DFT results

When Ba2LuSi2O6F3 (P4/mmm) is calculated with HSE06, the calculated band gap is 5.78 eV. When Li10BaLa4Al4SiO20 (Cm) is calculated with PBE0, the calculated band gap is 7.12 eV. When Ce3CmO8 (Pm-3m) is calculated with r2SCAN, the calculated band gap is 0.76 eV. When BaSr(O2)2 (P-1) is calculated with r2SCAN, the calculated band gap is 3.57 eV. We ran HSE06 on pyrochlore lutetium digermanate and found that its calculated band gap is 5.29 eV. When Mo2O5(SO4) (P-1) is calculated with HSE06+D3, the calculated band gap is 2.64 eV. We ran HSE06 on Cs2Li2BeAl2As4 (Ibam) and found that its calculated band gap is 0.71 eV. When HfHg (P21/m) is calculated with r2SCAN, the calculated band gap is 0.00 eV. We ran QSGW on BeCHF2 (P-3m1) and found that its calculated band gap is 7.32 eV. When Y2SeS2 (Pnma) is calculated with HSE06+D3, the calculated band gap is 1.19 eV. We ran HSE06 on GdZr7O15F (P1) and found that its calculated band gap is 5.41 eV. We ran HSE06 on Sn2SiSe4 (P212121) and found that its calculated band gap is 1.96 eV. When Sr3ZrGe2O9 (P-3m1) is calculated with HSE06, the calculated band gap is 4.39 eV. When La2SiO3S2 (I4/m) is calculated with r2SCAN, the calculated band gap is 2.69 eV. We ran r2SCAN on Ca4Ir6O19 (I23) and found that its calculated band gap is 0.00 eV. When RbLiO2 (C2/m) is calculated with r2SCANh, the calculated band gap is 4.17 eV.